When the anatase polymorph of TiO2 with substitution of 2 Ti by La and 2 O by F in every 8 formula units (stress-free P-1 cell, most stable atomic arrangement found) is calculated with r2SCAN+rVV10 (remark: not checked against measurements; the anatase cell is partly reconstructed), the fractional contribution of oxygen to the valence band edge is 0.92, the fractional contribution of fluorine to the valence band edge is 0.05 and the CBM Ti fraction is 0.98. When an O atom (bonded to 1 In, 1 Ga and 1 Zn at 1.82 to 2.11 Å) in amorphous InGaZnO4 of low density (5.53 g/cm³) (defect-free, quenched sample 8) is calculated with r²SCAN (remark: such values missed their lab check; a learned potential made the glass), the NQCC C_Q for ¹⁷O is 5.72 MHz and the EFG tensor asymmetry is 0.42. When the reaction MoF6 → MoF5* + F* at a full inhibitor layer of aniline (bound by aniline → C6H6N* + ½ H2; 4.5 per nm²) on TiN (100), bare (10 Pa gas pressure, 1.78 nm² cell) is calculated with transition-state theory on rev-vdW-DF2//r2SCAN+rVV10 (remark: not checked against measurements; from a constrained structure, not a true saddle; the adsorbed precursor is ionized, so this holds only at about one per cell; the rate leaves out the wait in a deeper state, so may be far too fast; the top may be a constrained point on the way into the layer; with estimated vibrations), the base-10 logarithm of the per-site net rate in s⁻¹ at 250 °C, assuming no competing reactions is -8.7, the base-10 logarithm of the per-site net rate in s⁻¹ at 400 °C, assuming no competing reactions is -6.6 and the base-10 logarithm of the per-site net rate in s⁻¹ at 550 °C, assuming no competing reactions is -5.9. When the gas-phase dissociation MgH(tBu) → Mg(tBu) + H is calculated with CCSD(T)//ωB97X-D3(BJ) (remark: not checked against measurements), the bond cleavage energy at 0 K is 2.87 eV. When vanadium incorporated on the W sublattice in 2H-WSe2 is calculated with r2SCAN+rVV10, the vanadium Bader net charge at a total defect charge of 0 is 1.32 e and the vanadium Bader net charge at a total defect charge of -1 is 1.30 e. We ran B2GP-PLYP-D3(BJ)//ωB97X-D3(BJ) on the F-loss channel forming SnF2(NH2)⁻ in DEA to gaseous SnF3(NH2) (remark: not checked against measurements) and found that its minimum energy thermochemically required for the reaction at 0 K is 1.36 eV. We ran r²SCAN on an O atom (bonded to 2 Ga and 1 Zn; 3.00 Å from the defect) at interstitial H (charge -1; as H on metal; nearest metals In at 1.8 Å, Ga at 2.7 Å, Ga at 2.7 Å, Zn at 2.8 Å and Zn at 2.9 Å) in amorphous In-Ga-Zn oxide (In:Ga:Zn = 1:3:2) (remark: not checked against measurements; a learned potential made the glass; usually not the lowest form at this charge; without the cell's charged background, about 0.2 eV higher per unit of positive charge; with the core hole its sign may differ) and found that its initial-state oxygen 1s core-electron binding energy minus its mean value in the film without defects is -0.18 eV and its initial-state oxygen 1s core-electron binding energy minus that of the same atom without the defect is -0.02 eV. When an O atom (bonded to 1 Ga and 3 Zn; 3.81 Å from the defect) at interstitial H (charge -1; as a hydroxyl; nearest metals Zn at 2.4 Å, Zn at 2.4 Å, In at 2.6 Å, Zn at 2.7 Å and Zn at 2.7 Å) in a-InGaZnO (In:Ga:Zn = 1:3:6) is calculated with HSE06 on r2SCAN geometries (remark: such values missed their lab check; a learned potential made the glass; metals trap two of the electrons, and in HSE06 such forms are almost never as stable as charge +1), the NQCC C_Q for ¹⁷O is -2.22 MHz. We ran r²SCAN on the bound vacancy–hydrogen pair in Rh (Fm-3m, #225) (hydrogen with 3 Rh in its first coordination shell) and found that its shortest H-Rh interatomic distance is 1.82 Å and its distance from H to the nearest ideal Rh lattice site (vacant) is 1.24 Å. When the gas-phase reaction W(CO)5(CNMe) → W(CO)4(CNMe) + CO (CNMe: methyl isocyanide) is calculated with a collision-limit estimate on CCSD(T)//PBE0-D3(BJ) (remark: not checked against measurements), the log10 of an upper bound on the high-pressure rate constant in s⁻¹ at 200 °C is -0.5, the log10 of an upper bound on the high-pressure rate constant in s⁻¹ at 300 °C is 3.0 and the log10 of an upper bound on the high-pressure rate constant in s⁻¹ at 400 °C is 5.4. We ran scalar-relativistic ωB97M-V on the Mo + Pt system (two neutral atoms in free space) (lowest state found, impact parameter b = 0, vs. E_cm) (remark: not checked against measurements) and found that its apsis of the collision at 300 eV is 0.959 Å, its apsis of the collision at 1000 eV is 0.728 Å and its apsis of the collision at 3000 eV is 0.533 Å. When the reaction HfCp(NMe2)3 → C11H22HfN3* + H* (by C-H scission; HfCp(NMe2)3 = (cyclopentadienyl)tris(dimethylamido)hafnium) at a full inhibitor layer of (dimethylamino)trimethylsilane (bound by SiMe3(NMe2) → SiC5H14N* + ½ H2; 2.0 per nm²) on clean W(110) (10 Pa gas pressure, 1.48 nm² cell) is calculated with transition-state theory on optB88-vdW//r2SCAN+rVV10 (remark: not checked against measurements; the inhibitors move aside, over an unknown barrier; with estimated vibrations), the Arrhenius activation energy for reaction from the adsorbed state (250 °C) is 1.18 eV, the lg(k/s⁻¹) for the reaction starting from the adsorbed state, 250 °C is -3.1, the log10 of the back-reaction rate constant in s⁻¹ at 250 °C is 4.1 and the base-10 logarithm of the reactive sticking coefficient, 250 °C is -14.6. We ran r2SCAN+rVV10 on a single Co adatom on one layer of pseudomorphic Ag on Mo(110) (remark: not checked against measurements; the clean slab's structure differs between functionals; the added element's arrangement is assumed) and found that its E_a for hopping along the fast-diffusion direction is 0.286 eV and its activation energy for adatom exchange with a surface atom is 0.866 eV. When SiCH3* dissociation to CH3* + Si* at the (0001) surface of ruthenium is calculated with RPBE//rev-vdW-DF2, the intrinsic activation energy of the surface step, from the adsorbed reactant is 1.40 eV. When the gas-phase dissociative electron attachment e⁻ + Si(NMe2)2(OiPr) → Si(NMe2)(OiPr) + NMe2⁻ is calculated with B2GP-PLYP-D3(BJ)//ωB97X-D3(BJ) (remark: not checked against measurements), the minimum energy thermochemically required for the reaction at 0 K is 1.43 eV. We ran rev-vdW-DF2 on O adsorbed on Ir(111) (5.2 O/nm² adlayer (3 per cell), weakest-bound atom in its most stable position, in the presence of the other adatoms) and found that its maximum host-atom displacement induced by all O atoms in the cell is 0.04 Å and its total strain energy of the substrate in the simulation cell, arising from all its O atoms is 0.13 eV.